Simulation summary

Formula	Symmetry	Theory	Result
Ag$_2$CdSiSe$_2$S$_2$	C2, monoclinic	DFT-r2SCAN	stiffness matrix element C$_{44}$ 21.8 GPa; stiffness matrix element C$_{55}$ 14.7 GPa; stiffness matrix element C$_{66}$ 20.3 GPa; stiffness matrix element C$_{15}$ -3.1 GPa; stiffness matrix element C$_{25}$ -0.3 GPa; stiffness matrix element C$_{35}$ 4.2 GPa
Lu2WO6	P212121	DFT-r2SCAN	stiffness matrix element C$_{44}$ 70.9 GPa; stiffness matrix element C$_{55}$ 68.5 GPa; stiffness matrix element C$_{66}$ 75.5 GPa
Ca2InAlO5	Cmc21	DFT-r2SCAN	stiffness matrix element C$_{11}$ 252 GPa; stiffness matrix element C$_{12}$ 95.4 GPa; stiffness matrix element C$_{13}$ 31.2 GPa; stiffness matrix element C$_{22}$ 275 GPa; stiffness matrix element C$_{23}$ 110 GPa; stiffness matrix element C$_{33}$ 104 GPa
Mn$_6$O$_7$F$_5$	Cm, monoclinic	r2SCAN+U and HSE06	stiffness matrix element C$_{11}$ 170 GPa; stiffness matrix element C$_{12}$ 56.6 GPa; stiffness matrix element C$_{13}$ 103 GPa; stiffness matrix element C$_{22}$ 449 GPa; stiffness matrix element C$_{23}$ 74.6 GPa; stiffness matrix element C$_{33}$ 207 GPa
ordered Ge$_{0.5}$Si$_{0.5}$S$_2$	I-4, tetragonal	DFT-r2SCAN	stiffness matrix element C$_{16}$ -0.1 GPa
Li2ZnSnSe4	Pc	DFT-r2SCAN	stiffness matrix element C$_{11}$ 67.7 GPa; stiffness matrix element C$_{12}$ 20.2 GPa; stiffness matrix element C$_{13}$ 20.3 GPa; stiffness matrix element C$_{22}$ 60.0 GPa; stiffness matrix element C$_{23}$ 27.7 GPa; stiffness matrix element C$_{33}$ 51.3 GPa
CsNdNb$_2$O$_7$	Pmc2$_1$, orthorhombic	DFT-r2SCAN	stiffness matrix element C$_{11}$ 89.6 GPa; stiffness matrix element C$_{12}$ 47.4 GPa; stiffness matrix element C$_{13}$ 42.6 GPa; stiffness matrix element C$_{22}$ 168 GPa; stiffness matrix element C$_{23}$ 56.8 GPa; stiffness matrix element C$_{33}$ 155 GPa
δ-GaSe	P63mc	r2SCAN+rVV10 and r2SCAN	stiffness matrix element C$_{11}$ 104 GPa; stiffness matrix element C$_{12}$ 27.7 GPa; stiffness matrix element C$_{13}$ 9.8 GPa; stiffness matrix element C$_{33}$ 33.0 GPa; stiffness matrix element C$_{44}$ 9.1 GPa
CH3LaO7S	P43	r2SCAN+rVV10 and r2SCAN	stiffness matrix element C$_{16}$ 1.6 GPa
CaZn$_2$WN$_4$	Pmn2$_1$, orthorhombic	DFT-r2SCAN	stiffness matrix element C$_{44}$ 38.3 GPa; stiffness matrix element C$_{55}$ 60.1 GPa; stiffness matrix element C$_{66}$ 61.9 GPa
ZnBeTe$_2$	Pmn2$_1$, orthorhombic	r2SCAN+rVV10 and r2SCAN	stiffness matrix element C$_{11}$ 103 GPa; stiffness matrix element C$_{12}$ 21.4 GPa; stiffness matrix element C$_{13}$ 40.5 GPa; stiffness matrix element C$_{22}$ 109 GPa; stiffness matrix element C$_{23}$ 42.0 GPa; stiffness matrix element C$_{33}$ 86.5 GPa
KCu$_2$TaSe$_4$	Ama2, orthorhombic	r2SCAN+rVV10 and r2SCAN	stiffness matrix element C$_{11}$ 47.3 GPa; stiffness matrix element C$_{12}$ 14.9 GPa; stiffness matrix element C$_{13}$ 12.5 GPa; stiffness matrix element C$_{22}$ 40.0 GPa; stiffness matrix element C$_{23}$ 16.1 GPa; stiffness matrix element C$_{33}$ 77.3 GPa
YAlO$_3$ (yttrium orthoaluminate)	Pmc2$_1$, orthorhombic	DFT-r2SCAN	stiffness matrix element C$_{11}$ 388 GPa; stiffness matrix element C$_{12}$ 185 GPa; stiffness matrix element C$_{13}$ 170 GPa; stiffness matrix element C$_{22}$ 215 GPa; stiffness matrix element C$_{23}$ 40.5 GPa; stiffness matrix element C$_{33}$ 226 GPa
SmZrF$_7$	P2$_1$, monoclinic	DFT-r2SCAN	stiffness matrix element C$_{46}$ 2.8 GPa
GaMoSbO$_6$	P4$_2$nm, tetragonal	r2SCAN and HSE06	stiffness matrix element C$_{11}$ 288 GPa; stiffness matrix element C$_{12}$ 191 GPa; stiffness matrix element C$_{13}$ 161 GPa; stiffness matrix element C$_{33}$ 451 GPa; stiffness matrix element C$_{44}$ 88.6 GPa; stiffness matrix element C$_{66}$ 206 GPa
orthorhombic MgSiN2	Pna21	DFT-r2SCAN	stiffness matrix element C$_{44}$ 132 GPa; stiffness matrix element C$_{55}$ 93.7 GPa; stiffness matrix element C$_{66}$ 140 GPa
Nb12WO33	C2	DFT-r2SCAN	stiffness matrix element C$_{11}$ 295 GPa; stiffness matrix element C$_{12}$ 128 GPa; stiffness matrix element C$_{13}$ 81.0 GPa; stiffness matrix element C$_{22}$ 295 GPa; stiffness matrix element C$_{23}$ 111 GPa; stiffness matrix element C$_{33}$ 305 GPa
CaBi$_2$RuO$_6$	C2, monoclinic	r2SCAN and HSE06	stiffness matrix element C$_{44}$ 35.5 GPa; stiffness matrix element C$_{55}$ 37.1 GPa; stiffness matrix element C$_{66}$ 23.1 GPa; stiffness matrix element C$_{15}$ 20.3 GPa; stiffness matrix element C$_{25}$ 5.7 GPa; stiffness matrix element C$_{35}$ 9.3 GPa
Ba2LuInSe5	Cmc21	r2SCAN+rVV10 and r2SCAN	stiffness matrix element C$_{44}$ 20.8 GPa; stiffness matrix element C$_{55}$ 33.9 GPa; stiffness matrix element C$_{66}$ 26.2 GPa
CuCo$_4$AlSe$_8$	F-43m, cubic	DFT-r2SCAN	stiffness matrix element C$_{11}$ 151 GPa; stiffness matrix element C$_{12}$ 71.3 GPa; stiffness matrix element C$_{44}$ 58.7 GPa
CuC$_6$N$_2$H$_4$SCl	Ima2, orthorhombic	r2SCAN+rVV10 and r2SCAN	stiffness matrix element C$_{44}$ 6.3 GPa; stiffness matrix element C$_{55}$ 3.5 GPa; stiffness matrix element C$_{66}$ 1.6 GPa
PdB$_2$O$_4$	I-42d, tetragonal	DFT-r2SCAN	stiffness matrix element C$_{11}$ 421 GPa; stiffness matrix element C$_{12}$ 108 GPa; stiffness matrix element C$_{13}$ 108 GPa; stiffness matrix element C$_{33}$ 363 GPa; stiffness matrix element C$_{44}$ 112 GPa; stiffness matrix element C$_{66}$ 87.8 GPa
InAlS$_3$	Cmc2$_1$, orthorhombic	r2SCAN+rVV10 and r2SCAN	stiffness matrix element C$_{44}$ 6.3 GPa; stiffness matrix element C$_{55}$ 31.1 GPa; stiffness matrix element C$_{66}$ 17.3 GPa
CdIn$_4$P$_4$Se	R3m, rhombohedral	r2SCAN+rVV10 and r2SCAN	stiffness matrix element C$_{11}$ 113 GPa; stiffness matrix element C$_{12}$ 46.8 GPa; stiffness matrix element C$_{13}$ 40.5 GPa; stiffness matrix element C$_{33}$ 123 GPa; stiffness matrix element C$_{44}$ 24.2 GPa; stiffness matrix element C$_{14}$ -9.7 GPa